{"compound": "As4 Cd1 Li4 Zn3", "space_group": "#215", "method": "PET-OMAD-S (machine-learned potential)", "ΔH_f [eV per atom]": -0.49}
{"compound": "ZrNi5", "space_group": "F-43m", "system": "Co substituting for Ni (16-fold site), 1 in 20", "method": "PET-OMat-S (machine-learned potential)", "ΔE_sub [eV]": 0.48}
{"compound": "InGaSe2", "space_group": "R3m", "system": "sheet, 4 layers", "method": "PBEsol+D3(BJ)", "remark": "doubtful", "ionization energy [eV]": 4.74}
{"compound": "TiTaNbC3", "space_group": "P3m1", "system": "(11-20) surface, 4.6 Å film", "method": "LDA", "vacuum work function [eV]": 4.26}
{"compound": "CdI2-type MgI2", "system": "2D sheet, 2-layer", "method": "HSE06@PBE", "theoretical E_gap [eV]": 4.57}
{"compound": "scheelite-type CaSeO4", "method": "PBE", "mean electronic dielectric constant ε_∞": 3.312, "directionally averaged long-wavelength refractive index": 1.820, "optical anisotropy Δn (n_e − n_o)": -0.030}
{"compound": "Se4 Sn1 W1", "space_group": "#187", "system": "Cr_{W} center, 1/4 substitution", "method": "LDA", "remark": "doubtful: it includes the strain energy of another functional's geometry", "ΔE_sub [eV]": 0.50}
{"compound": "Ti2FeCo", "space_group": "P4/mmm", "method": "PBE", "density of states within about 0.4 eV of the Fermi energy [states/eV per atom]": 0.722, "electron spin polarization in an energy window around E_F [%]": 33.04, "highest spin moment of any atom [μ_B]": 0.770}
{"compound": "AuHO2", "space_group": "Pmn21", "system": "sheet, 1 layer", "method": "rVV10", "thickness t measured between outermost atomic centres [angstrom]": 1.204, "unit-cell parameter a [angstrom]": 3.104, "unit cell dimension b [angstrom]": 4.574}
{"compound": "NbTiN2", "space_group": "P3m1", "system": "(11-20) surface, 4.8 Å film", "method": "PBE", "avg. NN distance r_NN [angstrom]": 1.948, "slab thickness between the outermost nuclei [angstrom]": 3.475, "smallest interatomic separation [angstrom]": 1.909}
{"compound": "wurtzite MgTe", "system": "(10-10)-oriented surface, thickness t = 4.0 Å", "method": "PBEsol", "conduction band minimum below the vacuum level [eV]": 2.97}
{"compound": "O5 Ta2", "space_group": "#59", "system": "(010)-oriented surface, thickness t = 13.1 Å", "method": "revPBE", "ionization energy [eV]": 5.31}
{"compound": "C2 V1 Zr1", "space_group": "#166", "system": "(10-10)-oriented surface, thickness t = 4.5 Å", "method": "PBE", "vacuum work function [eV]": 3.41}
{"compound": "Al2B3N5", "space_group": "C2", "system": "(100) surface, 6.3 Å film", "method": "HSE06@PBE", "theoretical E_gap [eV]": 4.70}
{"compound": "Al1 Co8 Nb3", "space_group": "#12", "method": "RPBE", "remark": "doubtful: it includes the strain energy of another functional's geometry", "ΔH_f [eV per atom]": -0.20}
{"compound": "C3 Hf4 N1", "space_group": "#221", "system": "B_{C} center, 1/12 substitution", "method": "PBEsol", "remark": "doubtful", "ΔE_sub [eV]": 1.01}
{"compound": "N1 Ni3 Ru1", "space_group": "#12", "system": "(010)-oriented surface, thickness t = 5.9 Å", "method": "PBE", "γ_surf [J m⁻²]": 1.93}
{"compound": "Bi1 Cl1 Nb1", "space_group": "#156", "system": "2D sheet, 1 layer thick", "method": "PBE+D3(BJ)", "avg. NN distance r_NN [angstrom]": 2.702, "thickness t measured between outermost atomic centres [angstrom]": 4.118, "unit-cell parameter a [angstrom]": 3.240}
{"compound": "cuprite Cu2O", "system": "(111)-oriented surface, thickness t = 7.3 Å", "method": "r²SCAN", "conduction band minimum below the vacuum level [eV]": 4.09, "lab value": "Cu2O (Pn-3m): electron affinity = 3.1 eV (approximate value)"}
{"compound": "Mg2 S1 Se1", "space_group": "#156", "system": "(11-20)-oriented surface, thickness t = 4.1 Å", "method": "PET-OMat-S (machine-learned potential)", "γ_surf [J m⁻²]": 0.40}
{"compound": "BAlAsBi", "space_group": "R3m", "system": "(11-20) surface, 3.9 Å film", "method": "HSE06@PBE", "theoretical lowest direct bandgap [eV]": 1.902}
{"compound": "cuprostibite (Cu2Sb)", "system": "(001)-oriented surface, thickness t = 12.3 Å", "method": "LDA", "density of states within about 0.2 eV of the Fermi energy [states/eV per atom]": 0.408}
{"compound": "SnGeSi2O8", "space_group": "Cmm2", "system": "neutral Sn-on-Si antisite (site 2 of 2), 24-atom cell", "method": "PBE", "average outward breathing displacement of the defect's nearest neighbours [angstrom]": 0.172, "largest host-atom relaxation distance [angstrom]": 0.221}
{"compound": "WSiC2", "space_group": "P3m1", "method": "PET-OMat-S (machine-learned potential)", "mean atomic volume [Å³ per atom]": 11.7}
{"compound": "FeB-type TiSi", "space_group": "Pnma", "system": "(010) surface, 3.6 Å film", "method": "LDA", "remark": "doubtful: it includes the strain energy of another functional's geometry", "γ_surf [J m⁻²]": 2.32}
{"compound": "bridgmanite (MgSiO3)", "method": "r²SCAN", "theoretical E_gap [eV]": 7.03, "lab value": "MgSiO3 (enstatite, Pbca): band gap = 8.8 eV (300 K, normal-incidence specular reflectance)"}
{"compound": "Al1 As1 In1 P1", "space_group": "#6", "method": "PBEsol", "ΔH_f [eV per atom]": -0.34}
{"compound": "D022 TiAl3", "system": "(100)-oriented surface, thickness t = 7.6 Å", "method": "LDA", "density of states within about 0.2 eV of the Fermi energy [states/eV per atom]": 0.744}
{"compound": "Hf1 S8 Ti2 Zr1", "space_group": "#1", "method": "PBE", "mean bond length at the Zr site for 7-fold coordination [angstrom]": 2.620}
{"compound": "Ge1 Mg1 O6 Sc2", "space_group": "#14", "system": "(010)-oriented surface, thickness t = 10.6 Å", "method": "r²SCAN", "γ_surf [J m⁻²]": 1.60}
{"compound": "B11 TiCu", "system": "neutral Va_{Cu} center, 32-atom host supercell", "method": "PBE", "density of states within about 0.4 eV of the Fermi energy [states/eV per atom]": 0.649}
{"compound": "NiAs-type AlAs", "space_group": "#194", "system": "neutral Al_{i} center, supercell of 72 atoms, under arsenic-rich conditions", "method": "revPBE+D3(BJ)", "remark": "doubtful: it includes the strain energy of another functional's geometry", "defect formation energy [eV]": 1.13}